{"compound": "BeSiP2", "space_group": "Pna2_1, #33", "method": "r²SCAN", "shear modulus [GPa]": 75, "Young's modulus [GPa]": 180}
{"compound": "Sr2CaIrO6", "space_group": "P21/c", "method": "HSE", "calculated least direct gap [eV]": 1.96}
{"compound": "BiTi6S13Cl", "space_group": "R3", "method": "HSE06+D3", "calculated band gap [eV]": 1.48}
{"compound": "ZrAl2MgN4", "space_group": "P-3m1, #164", "method": "r²SCAN", "density [g/cm³]": 4.19, "energy above competing phases [meV/atom]": 177, "cohesive energy [eV/atom]": 5.66}